| Formula | Symmetry | System | Theory | Remark | Result |
|---|---|---|---|---|---|
| an isolated pair of neutral Cr and Rh atoms | - | lowest electronic state found, spin-unrestricted | scalar-relativistic r2SCAN | - | net number of unpaired spins at a separation of 0.6 Å 3; net number of unpaired spins at a separation of 0.7 Å 3; net number of unpaired spins at a separation of 0.8 Å 3; net number of unpaired spins at a separation of 0.9 Å 3; net number of unpaired spins at a separation of 1 Å 3; net number of unpaired spins at a separation of 1.1 Å 3 |
| InAs (F-43m) with Si replacing 3.12% of the As atoms (5.6×10²⁰ cm⁻³) | - | ordered neutral dopants, r2SCAN+rVV10 lattice parameters of the pristine host, spin-orbit coupling neglected | HSE06 on r2SCAN geometries | this method missed its lab check | calculated bandgap shift of the undoped host with the same number of holes and a uniform compensating background -0.008 eV; optical band gap widening (undoped host, same hole concentration, jellium background) 0.382 eV; optical effective mass for the same hole doping modelled by a uniform neutralising background instead of dopants 0.449 mₑ; unscreened plasma frequency ħω_p (undoped host, same hole density, compensating jellium) 1.31 eV |
| H at an interstitial site in amorphous In-Ga oxide (In:Ga = 3:1 at. ratio) | - | q = +1, H attached to an O that binds Ga at 1.92 Å, In at 2.14 Å and In at 2.25 Å, with the second-nearest O 1.5 Å from H | r²SCAN | a learned potential made the glass; this method's wavenumbers just missed their lab check | harmonic ν(O-H) 2591 1/cm; bond length d(O-H) 1.021 Å; Bader charge on H 0.62 e |
| NiAl (nickel monoaluminide) | Pm-3m | Ta diffusing by the vacancy mechanism, Ni-site substitutional–vacancy pair, vacancy also on the Ni site | r²SCAN | not checked against measurements; an upper bound; activation energies built on it missed their lab check | Em (3D) 2.83 eV; peak energy of the highest impurity–vacancy exchange step, measured from the most strongly bound impurity–vacancy pair 1.60 eV |
| oxygen atom at a regular site near the amorphous HfO2/amorphous InGaZnO4 interface | - | 3.1 Å into the amorphous HfO2 from interface 1, total charge +1, reaction: O-H → H on another O, sought towards the channel's middle | r2SCAN + harmonic transition-state theory | one path at one site in one model; only H's modes are counted; no tunnelling; not checked against measurements | ratio of reverse rate constants for H and D, kr(H)/kr(D), at 125 °C 3.8; ratio of reverse rate constants for H and D, kr(H)/kr(D), at 400 °C 2.4 |
| methylated a-SiO2 (SiOCH model) with 2.8 Si-CH3 and 1.4 OH per nm² | - | reaction Ru(chd)(CO)3 → Ru(chd)(CO)2* + CO (Ru(chd)(CO)3 = tricarbonyl(1,3-cyclohexadiene)ruthenium), supercell area 1.45 nm², p_gas = 10 Pa | transition-state theory on r2SCAN+rVV10 | this method missed its lab check on sticking probabilities; one patch of a glass that a learned potential made; the slab may have a lower form; with estimated vibrations | log10(r_net / s⁻¹) per site at 150 °C, competing reactions neglected -13.1; log10(r_net / s⁻¹) per site at 250 °C, competing reactions neglected -10.9; log10(r_net / s⁻¹) per site at 350 °C, competing reactions neglected -9.4; log10(r_net / s⁻¹) per site at 450 °C, competing reactions neglected -8.2 |
| amorphous gallium-zinc oxide (1:2 Ga:Zn) | - | O atom (of a hydroxyl; neighbours Ga at 1.92 Å (which has 4 O), Zn at 1.98 Å (4 O); H at 0.969 Å; 0.97 Å from the defect) at interstitial H (charge -1; as a hydroxyl; nearest metals Ga at 2.3 Å, Zn at 2.4 Å, Ga at 2.7 Å, Ga at 2.8 Å and Zn at 2.9 Å) | r2SCAN ΔSCF | a learned potential made the glass; metals trap two of the electrons, and in HSE06 such forms are almost never as stable as charge +1; without the cell's charged background, about 0.2 eV higher per unit of positive charge | ΔBE(O 1s) relative to the O mean in the defect-free film 1.58 eV |
| gaseous [FeI2]2 | - | - | PBE0-D3(BJ) | a ground state's spin is unsure | energy of the nonet relative to the singlet 11.9 kJ/mol |
| anation of [CoF4(H2O)2]⁻ by F⁻ to [CoF5(H2O)]²⁻ in aqueous media (leaving group H2O) | - | - | ωB97M-V/C-PCM//B3LYP-D4 with no outer waters | the same calculation in ωB97M-V/SMD missed its lab check; a species may have a lower form | base-10 logarithm of the binding constant K at 25 °C 7.8 |
| amorphous indium-gallium oxide (1:2 In:Ga) | - | O atom (neighbours Ga at 1.80 Å (which has 3 O), Ga at 1.84 Å (4 O), In at 2.17 Å (6 O); 3.1 Å from the defect) at an O vacancy (charge +1; the missing O was bonded to 1 In and 3 Ga; nearest metals Ga at 1.8 Å, Ga at 1.8 Å, Ga at 2.3 Å, In at 2.8 Å and Ga at 3.1 Å) | r²SCAN | not checked against measurements; a learned potential made the glass; this form is never the stable one in HSE06 | oxygen-17 isotropic hyperfine coupling (HFC) -41.8 MHz; ¹⁷O hyperfine tensor eigenvalue closest to zero -34.5 MHz; principal value of A(¹⁷O) with the second-largest magnitude -34.8 MHz; ¹⁷O HFC tensor principal value of greatest magnitude -56.2 MHz |
| (O2)_i in amorphous In–Ga–Zn–O (In:Ga:Zn = 4:1:1) | - | - | HISS | a learned potential made the glass; not checked against measurements, and a related check on crystals missed | standard deviation over sites beside voids of the effective correlation energy U 0.39 eV |
| bare InP(110) | - | surface In atom (bonded to 3 P, and to F of the adsorbate; 0.3 Å below the adsorbate-free surface's top heavy atom) beside reacted F2 (split into F (on P) and F (on In)), coverage 0.68 per nm² | HSE06 ΔSCF on r2SCAN+rVV10 geometries | its lab check passed, but had no case like this; its calibration, in a metal, may not carry over; other products may be lower | binding energy Eb of the indium 3d5/2 level with respect to the vacuum level of the surface without adsorbates (calibrated to one measured line) 449.00 eV |